Computed values

According to DFT-r2SCAN, AlB2-type calcium disilicide [No. 191] has a density ρ of 2.618 g/cm3, an average nearest-neighbor distance ⟨dNN⟩ of 2.614 Å, a lattice parameter a of 4.036 Å, a cell length c of 4.327 Å and a Ca–neighbour distance averaged over the 12 closest atoms of 3.180 Å. Experiment gives CaSi2 (C12, R-3m) a density of 2.5 g/cm³.

According to DFT-r2SCAN, Ag8InSbBi2 [No. 115] (1 + 1 superlattice) has a density ρ of 9.979 g/cm3, an average nearest-neighbor distance ⟨dNN⟩ of 2.943 Å, a lattice parameter a of 5.582 Å, a cell length c of 8.103 Å, a Sb–neighbour distance averaged over the 16 closest atoms of 3.347 Å and an In–neighbour distance averaged over the 16 closest atoms of 3.330 Å.